First-principles data

Formula	Symmetry	System	Functional	Remark	Result
rutile SnO2	P42/mnm	Zn on Sn's site, net spin 3 μB at charge +1 and 2 μB at charge 0	DD-r2SCAN	the same atoms are lower as another defect	(+1/0) defect level above the top of the valence band 1.18 eV; (+1/0) defect level below the bottom of the conduction band 2.81 eV
Pb2ZrTiO6	R3m	Mn on Zr's site	G0W0@r2SCAN + r2SCAN relaxation energies	not converged with the cell's size; less sure for a partly filled d or f shell; a charge may not be stable; the host's gap is unsure; a doubtful quasiparticle; not checked against measurements	(+3/+2) defect level above the top of the valence band 0.49 eV
Al0.25Ga0.75N coherently grown on (0001)-oriented GaN	-	Ga atom (bonded to 3 N at 1.98 to 2.10 Å and 1 Ga at 2.67 Å; 1.8 Å from the defect's centre; 1.7 Å into the Al0.25Ga0.75N from the interface at the Ga face (0001) of GaN) at an N vacancy (charge -1; 1.0 Å into the Al0.25Ga0.75N from the interface at the Ga face (0001) of GaN) in a stack	HSE06 ΔSCF	atoms' shifts narrowly missed their lab check; one small model of the interface; the alloy is an ordered stand-in; includes this model's interface dipole	Ga 2p binding energy minus its average over interior sites of the GaN without the defect -0.74 eV
CoF adsorbed on Co/Si-terminated CoSi2(110)	-	-	RPBE//rev-vdW-DF2	the same calculation in rev-vdW-DF2 missed its lab check; some starts fell apart, so it may be short-lived	formation energy, ΔE_form, using solid Co, HF gas and H2 gas as references -0.09 eV
formation of the CF3CFCHCH2⁺/F⁻ ion pair in electron collisions with free C2F5CH=CH2 molecules	-	parent molecule: 3,3,4,4,4-pentafluoro-1-butene	CCSD(T)//ωB97X-D3(BJ)	not checked against measurements	0 K thermochemical limit for the reaction 9.64 eV
Mn at the Σ13 (510)[001] symmetric tilt grain boundary in bcc Mo	-	substituting for Mo, 3.95 solute atoms per nm²	r2SCAN	-	min. Mn-Mo interatomic distance, d_min 2.49 angstrom; shortest Mn–Mn interatomic distance 3.15 angstrom; q_Bader(Mn solute) -0.07 e; GB expansion along the plane normal, referenced to the clean GB -0.17 angstrom
hexagonal lanthanum oxide	P-3m1, No. 164	Y_La–Zr_La complex, most favourable atomic arrangement for each defect charge	DD-r2SCAN	its two charges lie on unlike sites or axes; not checked against measurements	(+1/-1) defect level above the top of the valence band 5.29 eV; pressure coefficient of ε(+1/-1) − E_V 11 meV/GPa; pressure coefficient of the (+1/-1) transition level relative to the conduction band, as depth below the CBM -8 meV/GPa
atomic Na on a single SnS2 sheet (1T polytype, isolated adatom)	-	-	rev-vdW-DF2	the same calculation in r2SCAN+rVV10 missed its lab check on barriers	minimum activation energy for surface diffusion by hopping 0.111 eV
clean (001)-oriented monoclinic HfO2 surface	-	O atom (bonded to H and C, and to Hf of the surface; donating an H bond to O) of intact adsorbed HCOOH, adsorption density 0.95 nm⁻²	r2SCAN ΔSCF on r2SCAN+rVV10 geometries	not checked against measurements; the surface is metastable, as it has a lower form; at best metastable, as a reacted form is lower; a bond of the surface opens	change in oxygen 1s binding energy from that of oxygen bonded to hydrogen and carbon in HCOOH vapor -1.87 eV; initial-state effect on the oxygen 1s binding-energy shift with respect to O bound to H and C in gas-phase HCOOH 0.27 eV; final-state (screening) part of the O 1s shift relative to O bonded to H and C in gaseous HCOOH -2.14 eV
cubic Y2O3	Ia-3	Ca on Y's site next to N on O's site, charge +1, spin 1/2, on the Y site with 6 O at a mean 2.28 Å, about C1 symmetry, nucleus: O with 4 Y at 2.22 to 2.35 Å, 3.01 Å from the atom with the most spin	DD-PBE0 on HSE06 geometries	the sign means little, as η is near 1	e²qQ/h for ¹⁷O -0.55 MHz
amorphous In2O3	-	In atom (bonded to 6 O; 3.64 Å from the defect) at an O vacancy holding two H (charge +2; as one H on metal and a hydroxyl; the missing O was bonded to 3 In; nearest metals In at 2.2 Å, In at 2.3 Å, In at 2.4 Å, In at 3.2 Å and In at 3.2 Å)	r2SCAN	such values missed their lab check, which had only other elements; a learned potential made the glass	¹¹⁵In quadrupolar coupling constant C_Q -206 MHz; asymmetry parameter η of the electric field gradient tensor 0.26
reaction Al(C2H5)2(hfac)* → Al(C2H5)(hfac)* + C2H5* on Al/Cu-terminated η2-CuAl(001) (axes b < c < a)	-	hfac: hexafluoroacetylacetonate	harmonic transition-state theory on optB88-vdW//rev-vdW-DF2	the same calculation in rev-vdW-DF2 missed its lab check on barriers	log10 of the forward rate constant in s⁻¹ at 200 °C 6.0; log10 of the forward rate constant in s⁻¹ at 300 °C 7.1; log10 of the forward rate constant in s⁻¹ at 400 °C 7.9; base-10 logarithm of the per-site reverse rate constant in s⁻¹ at 300 °C and unit coverages 0.0; log₁₀ of the surface reaction probability per collision from the gas phase at 300 °C 0.0